compound & system & method & remark & C_Q(²H) [MHz] & electric-field-gradient (EFG) asymmetry η \\
\hline
low-density amorphous InGaZnO4 (5.53 g/cm³) & H atom (of a hydroxyl; nearest O at 0.981 and 1.74 Å; its O has Zn at 1.97 Å (which has 4 O), In at 2.19 Å (5 O), In at 2.43 Å (4 O)) at interstitial H (charge -1; as a hydroxyl; nearest metals Zn at 2.4 Å, In at 2.5 Å, In at 2.5 Å, In at 2.6 Å and Ga at 2.9 Å) & LAK on r2SCAN geometries & such values missed their lab check, which had only other elements; a learned potential made the glass; it may ionize in a larger cell; metals trap two of the electrons, and in HSE06 such forms are almost never as stable as charge +1 & 0.240 & 0.09 \\